First-principles data

- intermetallic CaRuAl2 (space group P4/mmm, No. 123): optB88-vdW ΔE_f -0.48 eV/atom
- vacancy-ordered double perovskite cesium zirconium bromide (space group Fm-3m, No. 225): r2SCAN meta-GGA ΔE_f -2.05 eV/atom; vs expt.: formation enthalpy -1665 kJ/mol, or -1.917 eV/atom (298 K)
- rubidium tin aluminum fluoride RbSnAlF6 (space group P1, No. 1): PET-MAD-S 1.6+D3(BJ) (machine-learned potential) (remark: doubtful) ΔE_f -3.25 eV/atom
- calcium metaborate (CaB2O4) (space group Cccm, No. 66): HSE06 hybrid DFT ΔE_f -2.73 eV/atom; vs expt.: CaB2O4 (orthorhombic, Pbcn): formation enthalpy -2031 kJ/mol